Calculated properties

- trigonal NbReSi (P31m): optB88-vdW N(E) within ~0.4 eV of E_F 0.579 states/eV per atom